We ran PET-OMat-S (machine-learned potential) on SrAl₂TiO₆ (R3̄, No. 148) and found that its C44 is 28.78 GPa, its ν_VRH is 0.280, its longitudinal wave velocity of the polycrystalline aggregate is 7.264 km/s, its v_t (polycrystal) is 4.014 km/s and its Debye temperature from elastic constants is 567.6 K. We ran PBEsol on Hg₅S₃Te₂ (R3m, No. 160) and found that its C44 is 11.94 GPa, its ν_VRH is 0.370, its longitudinal wave velocity of the polycrystalline aggregate is 2.965 km/s, its v_t (polycrystal) is 1.345 km/s and its Debye temperature from elastic constants is 147.3 K. When Zn₂SnTe₄ (P4̄2m, No. 111) is calculated with PET-MAD-S 1.6 (machine-learned potential), the C44 is 28.82 GPa, the highest Γ-point phonon frequency of the simulation cell is 195.2 1/cm, the ν_VRH is 0.245, the longitudinal wave velocity of the polycrystalline aggregate is 3.277 km/s, the v_t (polycrystal) is 1.905 km/s and the Debye temperature from elastic constants is 197.8 K. When HfZrMn₄ (F4̄3m, No. 216) is calculated with PBEsol, the C44 is 55.27 GPa, the maximum site-projected spin moment is 0.776 Bohr magnetons, the ν_VRH is 0.376, the longitudinal wave velocity of the polycrystalline aggregate is 5.332 km/s, the v_t (polycrystal) is 2.377 km/s and the Debye temperature from elastic constants is 333.6 K. We ran PBEsol on CdHg4Te5 (I-4) and found that its C44 is 20.41 GPa, its ν_VRH is 0.350, its longitudinal wave velocity of the polycrystalline aggregate is 2.843 km/s, its v_t (polycrystal) is 1.367 km/s and its Debye temperature from elastic constants is 140.7 K. When Hg₂ZnSe₂Te (I4̄m2, No. 119) is calculated with PET-OMat-S (machine-learned potential), the C44 is 21.19 GPa, the ν_VRH is 0.332, the longitudinal wave velocity of the polycrystalline aggregate is 3.036 km/s, the v_t (polycrystal) is 1.523 km/s and the Debye temperature from elastic constants is 163.4 K. We ran EAM (force field) on TaW₂Mo₂ (I4/mmm, No. 139) and found that its C44 is 123.5 GPa, its ν_VRH is 0.304, its longitudinal wave velocity of the polycrystalline aggregate is 5.318 km/s, its v_t (polycrystal) is 2.822 km/s and its Debye temperature from elastic constants is 371.4 K. We ran SevenNet-0 (machine-learned potential) on La₂Pd₂PSbO₂ (P4mm, No. 99) (remark: doubtful: it relaxed to a cell whose proportions differ from the given one's by over 8%) and found that its C44 is 30.33 GPa, its ν_VRH is 0.348, its longitudinal wave velocity of the polycrystalline aggregate is 4.160 km/s, its v_t (polycrystal) is 2.006 km/s and its Debye temperature from elastic constants is 248.2 K. When SrAg₂Se₂ (P3̄m1, No. 164) is calculated with SevenNet-0 (machine-learned potential), the C44 is 12.38 GPa, the ν_VRH is 0.357, the longitudinal wave velocity of the polycrystalline aggregate is 3.286 km/s, the v_t (polycrystal) is 1.549 km/s and the Debye temperature from elastic constants is 176.8 K. We ran MACE-MPA-0 (machine-learned potential) on Pt₂CdAl (P4/mmm, No. 123) and found that its C44 is 48.63 GPa, its ν_VRH is 0.355, its longitudinal wave velocity of the polycrystalline aggregate is 3.844 km/s, its v_t (polycrystal) is 1.823 km/s and its Debye temperature from elastic constants is 242.1 K. When NiNbAl2 (P4/mmm) is calculated with PET-OMAD-S (machine-learned potential), the C44 is 96.85 GPa, the ν_VRH is 0.283, the longitudinal wave velocity of the polycrystalline aggregate is 6.581 km/s, the v_t (polycrystal) is 3.621 km/s and the Debye temperature from elastic constants is 495.4 K. When CsCo2P2 (I4/mmm) is calculated with PET-OMat-S (machine-learned potential), the C44 is 26.45 GPa, the ν_VRH is 0.240, the longitudinal wave velocity of the polycrystalline aggregate is 4.268 km/s, the v_t (polycrystal) is 2.495 km/s and the Debye temperature from elastic constants is 302.6 K. When Hf₂TaC₂N (I4mm, No. 107) is calculated with PET-OMAD-S (machine-learned potential), the C44 is 125.4 GPa, the ν_VRH is 0.239, the longitudinal wave velocity of the polycrystalline aggregate is 5.889 km/s, the v_t (polycrystal) is 3.448 km/s and the Debye temperature from elastic constants is 504.3 K. When NbCuZn (P-6m2) is calculated with PET-MAD-S 1.6 (machine-learned potential), the C44 is 60.38 GPa, the ν_VRH is 0.318, the longitudinal wave velocity of the polycrystalline aggregate is 5.055 km/s, the v_t (polycrystal) is 2.612 km/s and the Debye temperature from elastic constants is 357.6 K. When Cd3Mg2STe4 (R3m) is calculated with PET-OMAD-S (machine-learned potential), the C44 is 10.98 GPa, the ν_VRH is 0.357, the longitudinal wave velocity of the polycrystalline aggregate is 3.438 km/s, the v_t (polycrystal) is 1.620 km/s and the Debye temperature from elastic constants is 171.5 K. We ran PBEsol on Ti₂MoRu (Fm3̄m, No. 225) and found that its C44 is 57.29 GPa, its Drude ħω_p (rms average over x, y and z) is 7.294 eV, its mean ρ_0 × λ over crystal directions is 5.855 10⁻¹⁶ Ω m², its ν_VRH is 0.344, its longitudinal wave velocity of the polycrystalline aggregate is 6.077 km/s and its v_t (polycrystal) is 2.966 km/s.